First-principles data

electron-induced dipolar dissociation of gaseous SiHFCl2 into Cl⁻ and SiHFCl⁺ | r2SCAN-D4//ωB97X-D3(BJ) (remark: not checked against measurements) | thermochemical threshold at 0 K: 9.37 eV
gas-phase dissociative ionization e⁻ + V(O)Me → VO + CH3⁺ + 2 e⁻ | PBE0-D3(BJ)//ωB97X-D3(BJ) (remark: not checked against measurements) | thermochemical threshold at 0 K: 12.18 eV
gas-phase dissociative electron attachment e⁻ + ScH(vinyl)2 → Sc(vinyl)2⁻ (rearranged) + H | CCSD(T)//ωB97X-D3(BJ) (remark: not checked against measurements; spin-contaminated) | thermochemical threshold at 0 K: 2.65 eV
EI fragmentation HfF4(PH3) + e⁻ → [PH3]⁺ + HfF4 + 2e⁻ (gas phase) | r2SCAN-D4//ωB97X-D3(BJ) (remark: not checked against measurements) | thermochemical threshold at 0 K: 10.08 eV
gas-phase electron-impact dissociative ionization CH2BrI + e⁻ → I⁺ + CH2Br + 2e⁻ | ωB97M-V//ωB97X-D3(BJ) | thermochemical threshold at 0 K: 12.40 eV
loss of Cl⁻ from RuClBr3 on gas-phase electron attachment to leave neutral RuBr3 | r2SCAN-D4//ωB97X-D3(BJ) (remark: not checked against measurements) | thermochemical threshold at 0 K: -0.87 eV
gas-phase dissociative electron attachment e⁻ + Al(SiMe3)Cl2 → Al(SiMe3)Cl⁻ + Cl | r2SCAN-D4//ωB97X-D3(BJ) (remark: not checked against measurements) | thermochemical threshold at 0 K: 3.61 eV
the gas-phase ion-pair formation e⁻ + Hf(OEt)2 → Hf(OEt)⁺ + OEt⁻ + e⁻ | r2SCAN-D4//ωB97X-D3(BJ) (remark: not checked against measurements) | thermochemical threshold at 0 K: 9.36 eV